DFT results

Nb14MoRh intermetallic in P4/mmm, neutral vacancy on the Nb sublattice (site 1 of 5), 32 atoms per supercell, pure elements as reference
functional: DFT-PBEsol
formation enthalpy: 3.19 eV

CaPdAuAg intermetallic in I-4m2, (100)-oriented surface, d_slab = 8.3 Å
functional: optB88-vdW
remark: doubtful: it includes the strain energy of another functional's geometry
surface energy per unit area: 1.09 J/m2